Computed values

Task: estimate the r2SCAN+rVV10 result for C2H30MgO18S2 in R-3.
Answer: formation energy per atom -1.08 eV/atom

Task: estimate the r2SCAN result for HfNi15Zn4 in No. 123.
Answer: formation energy per atom -0.18 eV/atom

Q: What does r2SCAN+rVV10 give for GdSiI in No. 164?
A: The formation energy per atom is -1.16 eV/atom.

Task: estimate the r2SCAN result for Yb2Cu(SO4)2(TeO3)2 in No. 2.
Answer: formation energy per atom -1.86 eV/atom

Q: What does r2SCAN+rVV10 give for ZnC6H2O4N2·2H2O in No. 2?
A: The formation energy per atom is -0.73 eV/atom.

Q: What does r2SCAN+U give for BaMnF6 in No. 148?
A: The formation energy per atom is -3.25 eV/atom.

Task: estimate the r2SCAN result for Li2InNpO6 in R3.
Answer: formation energy per atom -2.33 eV/atom

Q: What does r2SCAN give for Ta5Fe in No. 123?
A: The formation energy per atom is 0.00 eV/atom.

Task: estimate the r2SCAN result for Au2TiSn in No. 123.
Answer: formation energy per atom -0.25 eV/atom

Q: What does r2SCAN give for Mg3WRh4 in No. 123?
A: The formation energy per atom is -0.38 eV/atom.

Q: What does r2SCAN+rVV10 give for PtV2Te6 in No. 12?
A: The formation energy per atom is -0.44 eV/atom.

Q: What does r2SCAN give for AgIn4Sn in No. 70?
A: The formation energy per atom is 0.06 eV/atom.

Q: What does r2SCAN+rVV10 give for Nb(PF6)F4 in No. 2?
A: The formation energy per atom is -3.06 eV/atom.

Q: What does r2SCAN give for Li2Ga3SbO8 in No. 166?
A: The formation energy per atom is -2.03 eV/atom.

Task: estimate the r2SCAN result for Sr3Ag2Fe2O5Se2 in I4/mmm.
Answer: formation energy per atom -1.91 eV/atom

Q: What does r2SCAN+rVV10 give for C12H12N6O4 in No. 2?
A: The formation energy per atom is -0.13 eV/atom.